First-principles data

[HSE06 + SOC] ordered PtTe0.5Se1.5 (C2/m, #12): undoped Seebeck coefficient along the second-best conducting direction at room temperature = -222 μV/K
[r2SCAN + SOC] Bi4Te3S3 (R3m) (remark: The undoped crystal's own electrons and holes change the coefficient by 10 μV/K or more up to 10¹⁹ per cm³ at 300 K, up to 10²⁰ at 600 K and up to 10²⁰ at 900 K, and the second set's often at heavier doping and lower temperature too. Those values, of which some even have their sign reversed, hang on the gap, and on giving electrons and holes the same relaxation time. r2SCAN usually makes a gap too narrow. HSE06 gives these bands a gap of 0.03 eV): intrinsic Seebeck coefficient along the a axis at room temperature = 15 μV/K, intrinsic Seebeck coefficient along the a axis at 600 K = 1 μV/K, intrinsic Seebeck coefficient along the a axis at 900 K = -17 μV/K, Seebeck tensor component S_cc at room temperature without doping = 13 μV/K, Seebeck tensor component S_cc at 600 K without doping = 123 μV/K, Seebeck tensor component S_cc at 900 K without doping = 186 μV/K
[r2SCAN + SOC] YNbPd2Sn2 (Pmn21) (remark: The undoped crystal's own electrons and holes change the coefficient by 10 μV/K or more up to 10¹⁹ per cm³ at 600 K and up to 10²⁰ at 900 K, and the second set's often at heavier doping and lower temperature too. Those values, of which some even have their sign reversed, hang on the gap, and on giving electrons and holes the same relaxation time. HSE06 gives these bands a gap of 0.54 eV): undoped Seebeck coefficient at 600 K = -86 μV/K, undoped Seebeck coefficient at 900 K = -67 μV/K
[r2SCAN + SOC] ZnAl2B28 (P1, #1) (remark: The undoped crystal's own electrons and holes change the coefficient by 10 μV/K or more up to 10¹⁹ per cm³ at 900 K, and the second set's often at heavier doping and lower temperature too. Those values hang on the gap, and on giving electrons and holes the same relaxation time. r2SCAN usually makes a gap too narrow. HSE06 gives these bands a gap of 1.27 eV): undoped Seebeck coefficient at 900 K = -32 μV/K
[HSE06 + SOC] LaCuOTe (P4/nmm, #129): undoped Seebeck coefficient at 900 K = -38 μV/K
[HSE06 + SOC] HfGeTe (P4/nmm, #129): undoped Seebeck coefficient at room temperature = -2 μV/K, undoped Seebeck coefficient at 600 K = -4 μV/K, undoped Seebeck coefficient at 900 K = -1 μV/K
[HSE06 + SOC] LiLaGe2 (Pnma, #62): undoped Seebeck coefficient at room temperature = 4 μV/K, undoped Seebeck coefficient at 600 K = 5 μV/K
[r2SCAN + SOC] GaTiSbO6 (P42nm, #102): intrinsic Seebeck coefficient along the a axis at 900 K = 320 μV/K, Seebeck tensor component S_cc at 900 K without doping = -705 μV/K
[HSE06 + SOC] Sb8Te9 (R-3m, #166): undoped Seebeck coefficient at room temperature = 51 μV/K, undoped Seebeck coefficient at 600 K = 5 μV/K
[HSE06 + SOC] Bi2WO6 (P42/mnm, #136): intrinsic Seebeck coefficient along the a axis at 900 K = -682 μV/K, Seebeck tensor component S_cc at 900 K without doping = 781 μV/K
[HSE06 + SOC] WS2 (P-6m2, #187): Seebeck tensor component S_cc at 900 K without doping = -145 μV/K
[r2SCAN + SOC] TlLuTe2 (R-3m, #166) (remark: The undoped crystal's own electrons and holes change the coefficient by 10 μV/K or more up to 10¹⁸ per cm³ at 900 K, and the second set's often at heavier doping and lower temperature too. Those values hang on the gap, and on giving electrons and holes the same relaxation time. r2SCAN usually makes a gap too narrow. HSE06 gives these bands a gap of 0.79 eV): undoped Seebeck coefficient at room temperature = 360 μV/K
[HSE06 + SOC] ZnSiP (C2/m): undoped Seebeck coefficient at room temperature = -58 μV/K
[r2SCAN + SOC] GaGeSe (R-3m, #166) (remark: The undoped crystal's own electrons and holes change the coefficient by 10 μV/K or more up to 10¹⁸ per cm³ at 900 K, and the second set's often at heavier doping and lower temperature too. Those values hang on the gap, and on giving electrons and holes the same relaxation time. r2SCAN usually makes a gap too narrow. HSE06 gives these bands a gap of 0.98 eV): undoped Seebeck coefficient at room temperature = -453 μV/K
[HSE06 + SOC] Ag3SbSe4 (I-42m, #121): undoped Seebeck coefficient at room temperature = -583 μV/K, undoped Seebeck coefficient at 600 K = -274 μV/K, undoped Seebeck coefficient at 900 K = -171 μV/K
[HSE06 + SOC] Ba2GaSnP (P21/m, #11): thermopower S at room temperature (undoped, direction of third-highest electrical conductivity) = -1 μV/K